{"formula": "Pb7PdCr8O32", "sg": "No. 1", "xc": "r2SCAN meta-GGA", "B_0 [GPa]": 34}
{"formula": "LiMg4InO6", "sg": "No. 65", "xc": "r2SCAN+rVV10", "B_0 [GPa]": 162}
{"formula": "Ca3Ta4O12F2", "sg": "No. 166", "xc": "r2SCAN meta-GGA", "B_0 [GPa]": 144}
{"formula": "BeAlO2(OH)", "sg": "R3m", "xc": "r2SCAN+rVV10", "B_0 [GPa]": 183}
{"formula": "BaSr2O3", "sg": "No. 164", "xc": "r2SCAN meta-GGA", "B_0 [GPa]": 86}
{"formula": "CsLiAl2Te2Se2", "sg": "No. 12", "xc": "r2SCAN+rVV10", "B_0 [GPa]": 16}
{"formula": "V3Mn4Al", "sg": "No. 229", "xc": "r2SCAN meta-GGA", "B_0 [GPa]": 103}
{"formula": "EuHfS3", "sg": "No. 62", "xc": "r2SCAN meta-GGA", "B_0 [GPa]": 78}
{"formula": "In2Mo4N3", "sg": "No. 187", "xc": "r2SCAN meta-GGA", "B_0 [GPa]": 204}
{"formula": "Li2TiN2", "sg": "No. 142", "xc": "r2SCAN meta-GGA", "B_0 [GPa]": 77}
{"formula": "Ba2CrS4", "sg": "No. 62", "xc": "r2SCAN meta-GGA", "B_0 [GPa]": 37}
{"formula": "FeNi7N", "sg": "No. 51", "xc": "r2SCAN meta-GGA", "B_0 [GPa]": 212}